DFT results

monoclinic BaY₂Mo₄O₁₆ [No. 15] by r2SCAN + SOC -> SOC-induced valence-band spin splitting 0.00 meV, valence-band spin-splitting constant 0.00 eV Å, CB spin splitting 0.00 meV, CB spin-splitting coefficient α 0.00 eV Å
monoclinic Rb₂NbF₇ [No. 15] by r2SCAN + SOC -> SOC-induced valence-band spin splitting 0.00 meV, valence-band spin-splitting constant 0.00 eV Å, CB spin splitting 0.00 meV, CB spin-splitting coefficient α 0.00 eV Å
monoclinic C₁₂H₁₂NO₂P [No. 4] by r2SCAN + SOC -> SOC-induced valence-band spin splitting 2 meV, CB spin splitting 0.00 meV
NaSbO2F2 [P21/c] by r2SCAN + SOC -> SOC-induced valence-band spin splitting 0.00 meV, valence-band spin-splitting constant 0.00 eV Å, CB spin splitting 0.00 meV, CB spin-splitting coefficient α 0.00 eV Å
monoclinic BaIn₂O₄ [No. 14] by r2SCAN + SOC -> SOC-induced valence-band spin splitting 0.00 meV, valence-band spin-splitting constant 0.00 eV Å, CB spin splitting 0.00 meV, CB spin-splitting coefficient α 0.00 eV Å
Tl2SeS4 [C2/m] by r2SCAN + SOC -> SOC-induced valence-band spin splitting 0.00 meV, valence-band spin-splitting constant 0.00 eV Å, CB spin splitting 0.00 meV, CB spin-splitting coefficient α 0.00 eV Å
Cs3AcO3 [Imma] by r2SCAN + SOC -> SOC-induced valence-band spin splitting 0.00 meV, valence-band spin-splitting constant 0.00 eV Å, CB spin splitting 0.00 meV, CB spin-splitting coefficient α 0.00 eV Å
orthorhombic RbCaScF₆ [No. 74] by r2SCAN + SOC -> SOC-induced valence-band spin splitting 0.00 meV, valence-band spin-splitting constant 0.00 eV Å, CB spin splitting 0.00 meV, CB spin-splitting coefficient α 0.00 eV Å